At the r2SCAN meta-GGA level, GeO7Y3 [C2221] shows a stiffness matrix element C11 of 246 GPa, a stiffness matrix element C12 of 87.1 GPa, a stiffness matrix element C13 of 120 GPa, a stiffness matrix element C22 of 258 GPa, a stiffness matrix element C23 of 127 GPa and a stiffness matrix element C33 of 283 GPa.

At the r2SCAN meta-GGA level, Pd3Sn5Sr2 [Ibam] shows a N(EF) of 0.34 per eV per atom.